Y3CoAl3Si2 [P31m, #157], neutral cobalt-on-aluminum antisite defect (Co_Al), 27-atom cell by r2SCAN → density of states within about 0.4 eV of the Fermi level 0.336 states/eV per atom, spin polarisation near the Fermi level 0.28 %, net spin moment of the cell 1.852 μB, largest spin moment on one atom 1.701 μB
Y2Cu4AlGe3 [P-4m2, #115], indium at the aluminum position (In_Al), 1 in 4 by r²SCAN+SOC → density of states within about 0.4 eV of the Fermi level 0.307 states/eV per atom
Pd3Se4 [I41/amd], Te substituting for Se, 1 in 16 by HSE06 → density of states within about 0.4 eV of the Fermi level 0.342 states/eV per atom
MgLa3O [Pm-3m, #221] by rev-vdW-DF2 → density of states within about 0.4 eV of the Fermi level 0.803 states/eV per atom
Ta2WSe4Te2 [P3m1] by HISS → density of states within about 0.4 eV of the Fermi level 0.434 states/eV per atom
CuAu-I-type PtMn by HISS (remark: doubtful: the run may have ended in a false, metastable or unconverged electronic or spin state) → density of states within about 0.4 eV of the Fermi level 0.258 states/eV per atom, largest spin moment on one atom 4.363 μB [lab value: ordered moment 4.3 μB (for Mn, neutron diffraction)]
Ca5Sb3 [P63/mcm] by MS-PBEl → density of states within about 0.4 eV of the Fermi level 0.265 states/eV per atom
MgAu2ZnAl [P3m1, #156], neutral zinc-on-magnesium antisite defect (Zn_Mg), 30-atom cell by WC → density of states within about 0.4 eV of the Fermi level 0.245 states/eV per atom
Sc2Ru3Sn [P-3m1, #164], silver at the ruthenium position (Ag_Ru) (next to 6 Sc and 2 Sn), 1 in 18 by HISS → density of states within about 0.4 eV of the Fermi level 0.338 states/eV per atom
Sc2TaRh9 [P4/mmm], neutral Sc vacancy, 48-atom cell by PBEsol → density of states within about 0.4 eV of the Fermi level 0.928 states/eV per atom
ScNiZn3 [Pm-3m] by PBEsol → density of states within about 0.4 eV of the Fermi level 0.556 states/eV per atom
NbWMoSe6 [Cm], Bi substituting for Se (site 3 of 6), 1 in 18 by HSE12s → density of states within about 0.4 eV of the Fermi level 0.275 states/eV per atom
La2SbTe3 [P4/nmm, #129], neutral antimony-on-tellurium antisite defect (Sb_Te) (site 2 of 3), 24-atom cell by r2SCAN → density of states within about 0.4 eV of the Fermi level 0.306 states/eV per atom
Ti2Ni2Ga [P4/mbm, #127], neutral nickel monovacancy (V_Ni), 30-atom cell by rMS-RPBEl → density of states within about 0.4 eV of the Fermi level 0.676 states/eV per atom
Mg3Y3RhPd2 [P31m, #157], neutral boron interstitial defect (B_i), 27-atom cell by PBEsol → density of states within about 0.4 eV of the Fermi level 0.677 states/eV per atom
Hf2ZrNi [P4/mmm, #123], palladium at the nickel position (Pd_Ni), 1 in 8 by HSE06 → density of states within about 0.4 eV of the Fermi level 0.767 states/eV per atom
VCo7 [Fm-3m, #225], manganese at the vanadium position (Mn_V), 1 in 4 by r2SCAN (remark: doubtful) → density of states within about 0.4 eV of the Fermi level 0.719 states/eV per atom, spin polarisation near the Fermi level -56.02 %, net spin moment of the cell 46.1 μB, largest spin moment on one atom 3.589 μB
Sc2ZrTi3Mn2P4 [Cm] by r2SCAN (remark: doubtful) → density of states within about 0.4 eV of the Fermi level 0.588 states/eV per atom, spin polarisation near the Fermi level 9.17 %, largest spin moment on one atom 3.918 μB, energy of mixing from Sc2Zr3Ti3P4 and Sc2Ti3Mn3P4 in the Pmm2 structure 11.68 meV/atom
Pd5Au4Ag2 [P-1] by HSE06 → density of states within about 0.4 eV of the Fermi level 0.301 states/eV per atom
Pt3B [P2221], Al substituting for B, 1 in 8 by r²SCAN+SOC → density of states within about 0.4 eV of the Fermi level 0.477 states/eV per atom
Sc6GeSe2S3 [C2/m, #12], neutral interstitial scandium (Sc_i), 36-atom cell by HISS → density of states within about 0.4 eV of the Fermi level 0.355 states/eV per atom
HfZrCS [P-3m1, #164], neutral hafnium monovacancy (V_Hf), 32-atom cell by optB88-vdW → density of states within about 0.4 eV of the Fermi level 0.263 states/eV per atom
CuZnRhO4 [Imma], neutral Zn vacancy, 28-atom cell by PBEsol → density of states within about 0.4 eV of the Fermi level 0.645 states/eV per atom
L12 Fe3Ga [Pm-3m, #221], silver at the gallium position (Ag_Ga), 1 in 8 by r2SCAN → density of states within about 0.4 eV of the Fermi level 0.547 states/eV per atom, spin polarisation near the Fermi level -51.62 %, net spin moment of the cell 59.79 μB, largest spin moment on one atom 2.685 μB
ZrCu5Al7 [C2, #5], neutral aluminum monovacancy (V_Al) (next to 5 Al, 5 Cu and 2 Zr), 26-atom cell by HSE06 → density of states within about 0.4 eV of the Fermi level 0.240 states/eV per atom
TiTaSi [P31m, #157], neutral titanium-on-tantalum antisite defect (Ti_Ta), 27-atom cell by SOGGA11 → density of states within about 0.4 eV of the Fermi level 0.765 states/eV per atom
Sr2Pd4P3Sb [P-4m2, #115], neutral palladium monovacancy (V_Pd) (site 3 of 3), 30-atom cell by vdW-DF2 → density of states within about 0.4 eV of the Fermi level 0.494 states/eV per atom
Zr5AgSn3 [P63/mcm, #193], neutral tin monovacancy (V_Sn), 36-atom cell by PBEsol → density of states within about 0.4 eV of the Fermi level 0.748 states/eV per atom
Sr2ScIr4Ge3 [P-4m2, #115], indium at the germanium position (In_Ge) (4-fold site), 1 in 12 by r2SCAN → density of states within about 0.4 eV of the Fermi level 0.359 states/eV per atom
L12 MnPt3, aluminum at the manganese position (Al_Mn), 1 in 8 by HSE06 → density of states within about 0.4 eV of the Fermi level 0.508 states/eV per atom, spin polarisation near the Fermi level 8.25 %, net spin moment of the cell 35.6 μB, largest spin moment on one atom 4.351 μB
MoNiCu2 [P4mm, #99], cobalt at the nickel position (Co_Ni), 1 in 8 by PBEsol → density of states within about 0.4 eV of the Fermi level 0.695 states/eV per atom, spin polarisation near the Fermi level -2.72 %, net spin moment of the cell 0.516 μB, largest spin moment on one atom 0.448 μB
ZrCoZnIn [F-43m] by LDA → density of states within about 0.4 eV of the Fermi level 0.541 states/eV per atom